Computed values

With r2SCAN, we obtain for an H atom (of a hydroxyl; nearest O at 0.979 and 1.76 Å; its O has Zn at 2.05 Å (which has 5 O), In at 2.21 Å (5 O), In at 2.50 Å (7 O)) at interstitial H (charge -1; as a hydroxyl; nearest metals Zn at 2.6 Å, In at 2.9 Å, In at 2.9 Å, Ga at 3.0 Å and In at 3.1 Å) in a-InGaZnO (In:Ga:Zn = 3:1:1) (remark: such values missed their lab check, which had only other elements; a learned potential made the glass; it may ionize in a larger cell; metals trap two of the electrons, and in HSE06 such forms are almost never as stable as charge +1) a quadrupolar coupling C_Q(²H) of 0.247 MHz and a quadrupolar asymmetry of 0.02. With HSE06 on r²SCAN geometries, we obtain for an H atom (of a hydroxyl; nearest O at 0.994 and 1.78 Å; its O has Zn at 1.98 Å (which has 4 O), Zn at 2.12 Å (4 O), Zn at 2.25 Å (3 O)) at interstitial H (charge -1; as a hydroxyl; nearest metals Zn at 2.5 Å, Zn at 2.5 Å, Zn at 2.8 Å, Zn at 2.9 Å and Ga at 3.0 Å) in non-crystalline Ga-Zn oxide of metal composition Ga:Zn = 1:5 (remark: such values missed their lab check, which had only other elements; a learned potential made the glass; metals trap two of the electrons, and in HSE06 such forms are almost never as stable as charge +1; includes a lasting rearrangement of the glass) a quadrupolar coupling C_Q(²H) of 0.213 MHz and a quadrupolar asymmetry of 0.02. With HSE06 on r²SCAN geometries, we obtain for an H atom (neighbours Zn at 1.70 Å (which has 3 O), In at 1.94 Å (6 O); nearest O at 2.61 and 2.73 Å) at an O vacancy holding one H (charge +1; as H on metal; the missing O was bonded to 2 In and 2 Zn; nearest metals In at 1.9 Å, Zn at 2.0 Å, Zn at 2.4 Å, In at 2.6 Å and Ga at 3.5 Å) in amorphous In-Ga-Zn oxide (In:Ga:Zn = 5:1:3) (remark: such values missed their lab check, which had only other elements; a learned potential made the glass) a quadrupolar coupling C_Q(²H) of 0.065 MHz and a quadrupolar asymmetry of 0.10. Calculations on an H atom (neighbours Zn at 1.84 Å (which has 4 O), Ga at 1.86 Å (4 O), In at 1.97 Å (5 O); nearest O at 2.46 and 2.58 Å) at an O vacancy holding one H (charge +1; as H on metal; the missing O was bonded to 1 In, 2 Ga and 1 Zn; nearest metals Ga at 1.8 Å, Zn at 1.8 Å, In at 2.2 Å, Ga at 2.9 Å and In at 3.7 Å) in amorphous In-Ga-Zn oxide (In:Ga:Zn = 2:1:1) with LAK on r²SCAN geometries (remark: such values missed their lab check, which had only other elements; a learned potential made the glass) yield a quadrupolar coupling C_Q(²H) of -0.035 MHz and a quadrupolar asymmetry of 0.64. With r2SCAN, we obtain for an H atom (of a hydroxyl; nearest O at 0.984 and 1.83 Å; its O has Ga at 1.89 Å (which has 5 O), Ga at 1.94 Å (4 O)) at an O vacancy holding two H (charge +2; as one H on metal and a hydroxyl; the missing O was bonded to 3 Ga; nearest metals Ga at 2.0 Å, Ga at 2.1 Å, Ga at 2.3 Å, Ga at 2.8 Å and Ga at 3.1 Å) in non-crystalline In-Ga oxide of metal composition In:Ga = 1:2 (remark: such values missed their lab check, which had only other elements; a learned potential made the glass) a quadrupolar coupling C_Q(²H) of 0.235 MHz and a quadrupolar asymmetry of 0.10. Calculations on an H atom (neighbours Zn at 1.71 Å (which has 3 O), Zn at 1.74 Å (3 O), Zn at 1.75 Å (3 O); nearest O at 2.47 and 2.60 Å) at interstitial H (charge -1; as H on metal; nearest metals Zn at 1.7 Å, Zn at 1.7 Å, Zn at 1.7 Å, Zn at 3.3 Å and Zn at 3.4 Å) in non-crystalline In-Zn oxide of metal composition In:Zn = 1:5 with HSE06 on r²SCAN geometries (remark: such values missed their lab check, which had only other elements; a learned potential made the glass; usually not the lowest form at this charge) yield a quadrupolar coupling C_Q(²H) of -0.056 MHz and a quadrupolar asymmetry of 0.81. With LAK on r²SCAN geometries, we obtain for an H atom (of a hydroxyl; nearest O at 0.969 and 2.60 Å; its O has Zn at 2.06 Å (which has 4 O), Zn at 2.18 Å (4 O), In at 2.35 Å (6 O)) at an O vacancy holding two H (charge +2; as one H on metal and a hydroxyl; the missing O was bonded to 3 In and 1 Zn; nearest metals In at 2.1 Å, In at 2.3 Å, Zn at 2.3 Å, In at 2.6 Å and Ga at 3.3 Å) in amorphous In-Ga-Zn oxide (In:Ga:Zn = 4:1:1) (remark: such values missed their lab check, which had only other elements; a learned potential made the glass) a quadrupolar coupling C_Q(²H) of 0.301 MHz and a quadrupolar asymmetry of 0.02. Calculations on an H atom (neighbours Ga at 1.77 Å (which has 4 O), In at 1.91 Å (4 O); nearest O at 2.54 and 2.71 Å) at interstitial H (charge -1; as H on metal; nearest metals Ga at 1.8 Å, In at 1.9 Å, Ga at 3.1 Å, Ga at 3.3 Å and Ga at 3.3 Å) in amorphous In-Ga-Zn oxide (In:Ga:Zn = 1:3:2) with HSE06 on r²SCAN geometries (remark: such values missed their lab check, which had only other elements; a learned potential made the glass; usually not the lowest form at this charge; includes a lasting rearrangement of the glass) yield a quadrupolar coupling C_Q(²H) of 0.075 MHz and a quadrupolar asymmetry of 0.06. Calculations on an H atom (neighbours Ga at 1.60 Å (which has 3 O), Zn at 1.91 Å (3 O); nearest O at 2.66 and 2.72 Å) at an O vacancy holding one H (charge +1; as H on metal; the missing O was bonded to 2 Ga and 2 Zn; nearest metals Ga at 2.2 Å, Zn at 2.4 Å, Ga at 2.4 Å, Zn at 2.6 Å and Ga at 3.5 Å) in non-crystalline Ga-Zn oxide of metal composition Ga:Zn = 2:1 with HSE06 on r²SCAN geometries (remark: such values missed their lab check, which had only other elements; a learned potential made the glass) yield a quadrupolar coupling C_Q(²H) of 0.070 MHz and a quadrupolar asymmetry of 0.28. With r2SCAN, we obtain for an H atom (of a hydroxyl; nearest O at 0.972 and 2.36 Å; its O has In at 2.17 Å (which has 6 O), In at 2.21 Å (6 O), In at 2.63 Å (5 O)) at an O vacancy with two H 2.2 and 4.7 Å away (charge +2; as one H on metal and a hydroxyl; the missing O was bonded to 2 In, 1 Ga and 1 Zn; the metals nearest to the vacant site are Zn at 2.0 Å, Ga at 2.1 Å, In at 2.5 Å, In at 2.9 Å and Ga at 3.2 Å) in a-InGaZnO (In:Ga:Zn = 1:2:1) (remark: such values missed their lab check, which had only other elements; a learned potential made the glass) a quadrupolar coupling C_Q(²H) of 0.282 MHz and a quadrupolar asymmetry of 0.02. Calculations on an H atom (neighbours Ga at 1.59 Å (which has 3 O), Zn at 1.74 Å (3 O); nearest O at 2.35 and 2.52 Å) at interstitial H (charge -1; as H on metal; nearest metals Ga at 1.6 Å, Zn at 1.7 Å, Zn at 2.8 Å, Ga at 3.1 Å and Zn at 3.4 Å) in non-crystalline Ga-Zn oxide of metal composition Ga:Zn = 1:2 with HSE06 on r²SCAN geometries (remark: such values missed their lab check, which had only other elements; a learned potential made the glass; usually not the lowest form at this charge; includes a lasting rearrangement of the glass) yield a quadrupolar coupling C_Q(²H) of 0.074 MHz and a quadrupolar asymmetry of 0.41. With LAK on r²SCAN geometries, we obtain for an H atom (of a hydroxyl; nearest O at 0.987 and 1.84 Å; its O has Ga at 2.02 Å (which has 6 O), Zn at 2.08 Å (4 O)) at interstitial H (charge +1; as a hydroxyl; nearest metals Zn at 2.3 Å, Ga at 2.5 Å, Ga at 2.6 Å, In at 2.6 Å and In at 2.9 Å) in a-InGaZnO (In:Ga:Zn = 2:1:3) (remark: such values missed their lab check, which had only other elements; a learned potential made the glass) a quadrupolar coupling C_Q(²H) of 0.224 MHz and a quadrupolar asymmetry of 0.03. Calculations on an H atom (neighbours Ga at 1.67 Å (which has 4 O), In at 2.07 Å (5 O); nearest O at 2.36 and 2.39 Å) at an O vacancy holding one H (charge -1; as H on metal; the missing O was bonded to 3 In and 1 Ga; nearest metals In at 1.9 Å, Ga at 2.1 Å, In at 2.1 Å, In at 2.6 Å and In at 3.3 Å) in non-crystalline In-Ga oxide of metal composition In:Ga = 2:1 with HSE06 on r²SCAN geometries (remark: such values missed their lab check, which had only other elements; a learned potential made the glass; the structure isn't a minimum in HSE06; it may ionize in a larger cell; metals trap two of the electrons, and in HSE06 such forms are almost never as stable as charge +1) yield a quadrupolar coupling C_Q(²H) of 0.053 MHz and a quadrupolar asymmetry of 0.51. Calculations on an H atom (neighbours Ga at 1.73 Å (which has 4 O), Ga at 1.75 Å (3 O); nearest O at 2.48 and 2.58 Å) at an O vacancy holding two H (charge +2; as one H on metal and a hydroxyl; the missing O was bonded to 3 Ga; nearest metals Ga at 1.9 Å, Ga at 2.0 Å, Ga at 2.4 Å, In at 3.3 Å and Ga at 3.3 Å) in non-crystalline In-Ga oxide of metal composition In:Ga = 1:1 with r2SCAN (remark: such values missed their lab check, which had only other elements; a learned potential made the glass) yield a quadrupolar coupling C_Q(²H) of 0.075 MHz and a quadrupolar asymmetry of 0.17. Calculations on an H atom (neighbours In at 1.87 Å (which has 5 O), In at 1.99 Å (4 O); nearest O at 2.43 and 2.67 Å) at an O vacancy with one H 3.7 Å away (charge -1; as H on metal; the missing O was bonded to 3 In; the metals nearest to the vacant site are In at 1.9 Å, In at 2.0 Å, In at 2.4 Å, In at 2.7 Å and Zn at 4.0 Å) in non-crystalline In-Zn oxide of metal composition In:Zn = 5:1 with HSE06 on r²SCAN geometries (remark: such values missed their lab check, which had only other elements; a learned potential made the glass; the structure isn't a minimum in HSE06; it may ionize in a larger cell; metals trap two of the electrons, and in HSE06 such forms are almost never as stable as charge +1) yield a quadrupolar coupling C_Q(²H) of 0.037 MHz and a quadrupolar asymmetry of 0.88. Calculations on an H atom (neighbours Ga at 1.59 Å (which has 3 O), In at 2.34 Å (5 O); nearest O at 2.57 and 2.63 Å) at interstitial H (charge -1; as H on metal; nearest metals Ga at 1.6 Å, In at 2.3 Å, Ga at 3.0 Å, In at 3.1 Å and Ga at 3.2 Å) in non-crystalline In-Ga oxide of metal composition In:Ga = 1:5 with HSE06 on r²SCAN geometries (remark: such values missed their lab check, which had only other elements; a learned potential made the glass; usually not the lowest form at this charge) yield a quadrupolar coupling C_Q(²H) of 0.074 MHz and a quadrupolar asymmetry of 0.10. With HSE06 on r²SCAN geometries, we obtain for an H atom (neighbours Zn at 1.72 Å (which has 3 O), In at 2.02 Å (5 O); nearest O at 2.49 and 2.64 Å) at an O vacancy with one H 4.3 Å away (charge -1; as H on metal; the missing O was bonded to 2 In and 2 Zn; the metals nearest to the vacant site are In at 1.7 Å, Zn at 1.9 Å, Zn at 2.0 Å, Zn at 2.6 Å and Zn at 3.3 Å) in a-InGaZnO (In:Ga:Zn = 1:1:2) (remark: such values missed their lab check, which had only other elements; a learned potential made the glass; it may ionize in a larger cell; metals trap two of the electrons, and in HSE06 such forms are almost never as stable as charge +1; includes a lasting rearrangement of the glass) a quadrupolar coupling C_Q(²H) of 0.059 MHz and a quadrupolar asymmetry of 0.14. With LAK on r²SCAN geometries, we obtain for an H atom (neighbours Zn at 1.69 Å (which has 2 O), In at 1.82 Å (4 O); nearest O at 2.58 and 2.73 Å) at an O vacancy with one H 2.2 Å away (charge -1; as H on metal; the missing O was bonded to 2 In and 1 Zn; the metals nearest to the vacant site are Zn at 1.7 Å, In at 2.0 Å, In at 2.4 Å, Zn at 2.9 Å and Ga at 3.5 Å) in a-InGaZnO (In:Ga:Zn = 2:1:2) (remark: such values missed their lab check, which had only other elements; a learned potential made the glass; metals trap two of the electrons, and in HSE06 such forms are almost never as stable as charge +1) a quadrupolar coupling C_Q(²H) of 0.065 MHz and a quadrupolar asymmetry of 0.42. With LAK on r²SCAN geometries, we obtain for an H atom (neighbours Ga at 1.60 Å (which has 3 O), Ga at 1.74 Å (4 O); nearest O at 2.27 and 2.65 Å) at an O vacancy holding two H (charge +2; as one H on metal and a hydroxyl; the missing O was bonded to 3 Ga; nearest metals Ga at 1.8 Å, Ga at 1.9 Å, Ga at 2.3 Å, Ga at 3.0 Å and Ga at 3.7 Å) in amorphous-phase Ga₂O₃ (remark: such values missed their lab check, which had only other elements; a learned potential made the glass) a quadrupolar coupling C_Q(²H) of 0.101 MHz and a quadrupolar asymmetry of 0.24. With HSE06 on r²SCAN geometries, we obtain for an H atom (of a hydroxyl; nearest O at 1.022 and 1.54 Å; its O has Ga at 1.90 Å (which has 4 O), Zn at 2.03 Å (4 O), Zn at 2.15 Å (5 O)) at interstitial H (charge -1; as a hydroxyl; nearest metals Ga at 2.3 Å, Zn at 2.4 Å, Zn at 2.5 Å, Zn at 2.6 Å and In at 2.6 Å) in a-InGaZnO₄ model prepared by cooling at 3 K/ps (remark: such values missed their lab check, which had only other elements; a learned potential made the glass; it may ionize in a larger cell; metals trap two of the electrons, and in HSE06 such forms are almost never as stable as charge +1) a quadrupolar coupling C_Q(²H) of 0.142 MHz and a quadrupolar asymmetry of 0.14. Calculations on an H atom (neighbours Zn at 1.70 Å (which has 3 O), In at 1.93 Å (4 O); nearest O at 2.88 and 2.98 Å) at an O vacancy holding one H (charge +1; as H on metal; the missing O was bonded to 1 In and 2 Zn; nearest metals Zn at 1.9 Å, In at 1.9 Å, Zn at 2.4 Å, In at 3.4 Å and In at 3.5 Å) in non-crystalline In-Zn oxide of metal composition In:Zn = 2:1 with LAK on r²SCAN geometries (remark: such values missed their lab check, which had only other elements; a learned potential made the glass) yield a quadrupolar coupling C_Q(²H) of 0.070 MHz and a quadrupolar asymmetry of 0.12. Calculations on an H atom (neighbours Zn at 1.66 Å (which has 3 O), Zn at 1.71 Å (3 O); nearest O at 2.60 and 2.64 Å) at an O vacancy holding one H (charge -1; as H on metal; the missing O was bonded to 1 In, 1 Ga and 2 Zn; nearest metals Ga at 1.5 Å, Zn at 1.9 Å, In at 2.0 Å, Zn at 2.7 Å and Zn at 2.8 Å) in a-InGaZnO (In:Ga:Zn = 5:1:6) with r2SCAN (remark: such values missed their lab check, which had only other elements; a learned potential made the glass; it may ionize in a larger cell; metals trap two of the electrons, and in HSE06 such forms are almost never as stable as charge +1) yield a quadrupolar coupling C_Q(²H) of 0.066 MHz and a quadrupolar asymmetry of 0.39. With LAK on r²SCAN geometries, we obtain for an H atom (of a hydroxyl; nearest O at 0.977 and 1.93 Å; its O has In at 2.19 Å (which has 6 O), In at 2.26 Å (7 O), In at 2.26 Å (5 O)) at interstitial H (charge -1; as a hydroxyl; nearest metals In at 2.4 Å, Ga at 2.6 Å, In at 2.6 Å, In at 2.7 Å and In at 2.8 Å) in non-crystalline In-Ga oxide of metal composition In:Ga = 3:1 (remark: such values missed their lab check, which had only other elements; a learned potential made the glass; it may ionize in a larger cell; metals trap two of the electrons, and in HSE06 such forms are almost never as stable as charge +1) a quadrupolar coupling C_Q(²H) of 0.256 MHz and a quadrupolar asymmetry of 0.04. Calculations on an H atom (of a hydroxyl; nearest O at 0.968 and 2.25 Å; its O has Zn at 1.96 Å (which has 5 O), Zn at 2.02 Å (4 O), Zn at 2.03 Å (4 O)) at interstitial H (charge +1; as a hydroxyl; nearest metals Zn at 2.5 Å, Zn at 2.6 Å, Zn at 2.6 Å, Zn at 2.7 Å and Zn at 2.9 Å) in amorphous In-Zn oxide (In:Zn = 1:2) with r2SCAN (remark: such values missed their lab check, which had only other elements; a learned potential made the glass) yield a quadrupolar coupling C_Q(²H) of 0.289 MHz and a quadrupolar asymmetry of 0.02. Calculations on an H atom (neighbours Zn at 1.71 Å (which has 4 O), Zn at 1.76 Å (4 O); nearest O at 2.55 and 2.62 Å) at an O vacancy with one H 2.9 Å away (charge -1; as H on metal; the missing O was bonded to 1 In, 1 Ga and 2 Zn; the metals nearest to the vacant site are Ga at 1.7 Å, In at 1.9 Å, Zn at 2.2 Å, Zn at 2.3 Å and In at 3.6 Å) in amorphous In-Ga-Zn oxide (In:Ga:Zn = 3:2:1) with HSE06 on r²SCAN geometries (remark: such values missed their lab check, which had only other elements; a learned potential made the glass; it may ionize in a larger cell; metals trap two of the electrons, and in HSE06 such forms are almost never as stable as charge +1) yield a quadrupolar coupling C_Q(²H) of 0.064 MHz and a quadrupolar asymmetry of 0.14. With LAK on r²SCAN geometries, we obtain for an H atom (neighbours Zn at 1.74 Å (which has 3 O), Zn at 1.79 Å (4 O); nearest O at 2.54 and 2.56 Å) at interstitial H (charge -1; as H on metal; nearest metals Zn at 1.7 Å, Zn at 1.8 Å, Zn at 2.3 Å, Zn at 2.4 Å and Zn at 2.7 Å) in non-crystalline Ga-Zn oxide of metal composition Ga:Zn = 1:1 (remark: such values missed their lab check, which had only other elements; a learned potential made the glass; usually not the lowest form at this charge; includes a lasting rearrangement of the glass) a quadrupolar coupling C_Q(²H) of 0.036 MHz and a quadrupolar asymmetry of 0.48. Calculations on an H atom (neighbours Ga at 1.67 Å (which has 3 O), Zn at 1.69 Å (3 O); nearest O at 2.55 and 2.55 Å) at interstitial H (charge -1; as H on metal; nearest metals Ga at 1.7 Å, Zn at 1.7 Å, Ga at 2.5 Å, In at 3.5 Å and In at 3.6 Å) in amorphous In-Ga-Zn oxide (In:Ga:Zn = 2:3:1) with LAK on r²SCAN geometries (remark: such values missed their lab check, which had only other elements; a learned potential made the glass; usually not the lowest form at this charge; includes a lasting rearrangement of the glass) yield a quadrupolar coupling C_Q(²H) of 0.083 MHz and a quadrupolar asymmetry of 0.27. With r2SCAN, we obtain for an H atom (of a hydroxyl; nearest O at 0.987 and 1.81 Å; its O has In at 2.19 Å (which has 5 O), In at 2.27 Å (6 O), In at 2.29 Å (6 O)) at interstitial H (charge +1; as a hydroxyl; nearest metals In at 2.6 Å, In at 2.7 Å, In at 2.8 Å, Zn at 3.0 Å and In at 3.1 Å) in non-crystalline In-Zn oxide of metal composition In:Zn = 1:1 (remark: such values missed their lab check, which had only other elements; a learned potential made the glass) a quadrupolar coupling C_Q(²H) of 0.232 MHz and a quadrupolar asymmetry of 0.02. With HSE06 on r²SCAN geometries, we obtain for an H atom (neighbours Zn at 1.78 Å (which has 3 O), In at 1.87 Å (5 O); nearest O at 2.52 and 2.56 Å) at interstitial H (charge -1; as H on metal; nearest metals Zn at 1.8 Å, In at 1.9 Å, Ga at 2.9 Å, Zn at 2.9 Å and In at 3.1 Å) in a-InGaZnO (In:Ga:Zn = 1:4:1) (remark: such values missed their lab check, which had only other elements; a learned potential made the glass; usually not the lowest form at this charge; the sign means little, as η is near 1) a quadrupolar coupling C_Q(²H) of 0.038 MHz and a quadrupolar asymmetry of 0.92. With r2SCAN, we obtain for an H atom (of a hydroxyl; nearest O at 0.991 and 1.83 Å; its O has Ga at 1.89 Å (which has 4 O), Ga at 1.90 Å (4 O)) at interstitial H (charge +1; as a hydroxyl; nearest metals Ga at 2.4 Å, Ga at 2.5 Å, Ga at 2.7 Å, Ga at 3.1 Å and Ga at 3.4 Å) in non-crystalline Ga-Zn oxide of metal composition Ga:Zn = 5:1 (remark: such values missed their lab check, which had only other elements; a learned potential made the glass; includes a lasting rearrangement of the glass) a quadrupolar coupling C_Q(²H) of 0.220 MHz and a quadrupolar asymmetry of 0.08. With r2SCAN, we obtain for an H atom (neighbours Zn at 1.64 Å (which has 4 O), Zn at 1.71 Å (3 O); nearest O at 2.58 and 2.64 Å) at interstitial H (charge -1; as H on metal; nearest metals Zn at 1.6 Å, Zn at 1.7 Å, In at 2.9 Å, In at 2.9 Å and Zn at 3.0 Å) in amorphous In-Ga-Zn oxide (In:Ga:Zn = 1:1:4) (remark: such values missed their lab check, which had only other elements; a learned potential made the glass; usually not the lowest form at this charge) a quadrupolar coupling C_Q(²H) of 0.061 MHz and a quadrupolar asymmetry of 0.48.